Crystal, Case, Method, Remark, Result
the gas-phase dissociation EtOH → OEt + H, parent molecule: ethanol, CCSD(T)//ωB97X-D3(BJ), not checked against measurements; a structure keeps a stray imaginary mode, bond dissociation energy at 0 K 4.42 eV
"NH2/NH-terminated amorphous Si3N4 (4.3 NH2/nm², 4.3 NH/nm²)", "tricarbonyl(trimethylenemethane)ruthenium adsorbed on a full inhibitor layer of benzenethiol (bound by PhSH + NH2* → C6H5S* + NH3; 3.4 per nm²), surface cell area 1.16 nm²", r2SCAN+rVV10, not checked against measurements; one patch of a glass that a learned potential made; the slab has a lower form, molecular adsorption energy (negative if bound) -0.50 eV